DFT results

DFT (r2SCAN) run on Li₃Pm₂DySe₆ in C2/m (remark: 4f levels left out) finished: energy above hull = 2 meV/atom, density = 5.44 g/cm³